r2SCAN run on Ga₄Zn₃PtCa₂ (P4̄m2) finished: formation energy per atom = -0.51 eV/atom
r2SCAN run on Os₂NaCsO₈ (P3̄m1), 189Os Mössbauer effect finished: Os Mössbauer isomer shift with respect to the ¹⁸⁹Ir source = -2.55 mm/s
r2SCAN run on PtMo₅Nb₆ (Immm) finished: average QTAIM atomic volume of Nb = 14.6 Å³, average QTAIM atomic volume of Mo = 18.0 Å³, average QTAIM atomic volume of Pt = 22.1 Å³
r²SCAN+rVV10 run on TmDyK₂Te₄ (P2/m) finished: energy separation between the two highest valence bands = 0.00 eV
r²SCAN shifted to the HSE06 gap run on W₂O₁₁P₂ (P2₁/m) finished: nb(589 nm) = 1.92, real part of the refractive index at 589 nm with the electric field 20° off the a axis = 1.99, RI at 589 nm (23° from the c axis) = 2.01
r²SCAN+rVV10 run on TlCdSb (Pnma) finished: closest Cd–Sb contact distance = 2.88 Å, closest Tl–Sb contact distance = 3.38 Å
r2SCAN run on ScIrSb (Pnma), 121Sb Mössbauer spectrum finished: chemical isomer shift of antimony with respect to InSb = 2.66 mm/s, Mössbauer quadrupole coupling of antimony = -3.46 mm/s, Sb-site Vzz = 7.88 ×10²¹ V/m², ηQ(Sb) = 0.30
r2SCAN run on AlGaMnO₄ (Cmcm) finished: mean Mn spin moment together with the spin it induces in its surroundings = 4.97 μ_B